Simulation summary

According to DFT-PBE, rhombohedral K2SeBr3Cl3 (R-3m) (2/2 superlattice) has a ΔE_f of -1.06 eV per atom.
At the DFT-PBEsol level, orthorhombic Al3PSbAs (Pmm2) (1/1 superlattice) shows a cell volume per atom of 23.9 A^3/atom.
At the DFT-r2SCAN level, orthorhombic SnZnSbAs (I212121) (1/1 superlattice) shows a mean bond length at the As site for 4-fold coordination of 2.581 Å.
According to MACE-MPA-0 (machine-learned potential), orthorhombic Ni2BaAsP (Cmme) (2/2 superlattice) has a ΔE_f of -0.72 eV per atom.
At the r2SCAN+rVV10 level, a sheet of Bi2Se3 (two layers, turned 180°, Se over Se) shows an electron affinity (EA) of 4.99 eV.
At the DFT-PBE level, orthorhombic Fe4RuPd (Cmmm) (1/1 superlattice) shows a ΔE_f of 0.11 eV per atom.
According to DFT-PBE, CuTaO3 (R-3c) has a m_e* of 0.59 m₀.
At the PBE+D3 level, tetragonal strontium peroxide (I4/mmm) shows a m_e* of 1.05 m₀.
At the PBE+D3(BJ) level, an isolated sheet of ordered In0.5Ga0.5S (two stacked monolayers, same orientation, sulfur over hollow sites) shows an interlayer binding energy of the bilayer of 0.288 J m⁻².
According to DFT-PBE, AlN (F-43m) (remark: doubtful) has a m_h* (harmonic average over directions) of 0.652 m₀.
At the DFT-r2SCAN level, hexagonal Nb2CN (P-6m2) (1/1 superlattice) shows a N(E) within ~0.4 eV of E_F of 0.476 states/eV per atom.
According to rVV10, a sheet of Bi2Te2S (two layers, parallel, Te over S) has an E_vac − E_VBM of 5.31 eV.
At the DFT-PBE level, LaPd2GaSb (P4/nmm) (1 + 1 superlattice) shows a N(E) within ~0.4 eV of E_F of 0.510 states/eV per atom.
According to rev-vdW-DF2, a sheet of MoSe2 (two layers, parallel, Se over Se) has an E_vac − E_VBM of 5.53 eV.
At the rev-vdW-DF2 level, monoclinic ordered Sn0.25Ge0.75Te0.25Se0.5S0.25 (Pm) (3/3 superlattice) shows a mean bond length at the S site for 3-fold coordination of 2.570 Å and a mean bond length at the Te site for 3-fold coordination of 2.808 Å.
According to DFT-PBE, trigonal NbZrTaN3 (P3m1) has a crystal density of 10.06 g/cc, a mean nearest-neighbour distance of 2.215 Å, a lattice parameter along the a axis of 3.167 Å, a c-axis length of 7.733 Å and a mean bond length at the Ta site for 6-fold coordination of 2.198 Å.
According to DFT-PBE, orthorhombic PtK2SeS (Pmmn) (2/2 superlattice) has a m_e* of 0.49 m₀.
At the PET-MAD-S 1.6 (machine-learned potential) level, monoclinic ordered In0.5Al0.5As0.25P0.5Sb0.25 (Pm) shows a cell volume per atom of 25.8 A^3/atom.
At the DFT (LDA) level, rock-salt hafnium nitride shows a N(E) within ~0.4 eV of E_F of 0.289 states/eV per atom.
At the DFT (LDA) level, orthorhombic ordered In0.5Al0.5Sb0.5As0.5 (Pmm2) shows a computed band gap of 0.00 eV.
At the DFT-r2SCAN level, cubic ordered Ba0.5Sr0.5HfO3 (Fm-3m) shows a computed band gap of 4.25 eV.
At the DFT-PBE level, Ga2Al2SiCO2 (P3m1) (1 + 1 superlattice) shows a N(E) within ~0.4 eV of E_F of 0.246 states/eV per atom.
According to DFT (LDA), WGe2 (I4/mmm) has a N(E) within ~0.4 eV of E_F of 0.266 states/eV per atom, a G_VRH of 151.1 GPa, a Hill-averaged Young's modulus of 362.1 GPa, a c11 of 357.3 GPa, a c12 of 136.5 GPa and a c13 of 101.0 GPa.
According to DFT-PBEsol, monoclinic ordered ZnTe0.5S0.5 (Cm) has a ΔE_f of -0.54 eV per atom.